Calculated properties

Within r²SCAN+rVV10, monoclinic LuOCl (C2/m, monoclinic) is found to have a net magnetic moment of 0.0 μB per atom.
Within r²SCAN+U, monoclinic MnCuAgLiO4 (Pm, monoclinic) (remark: the magnetic order is undecided) is found to have a net magnetic moment of 0.2 μB per atom.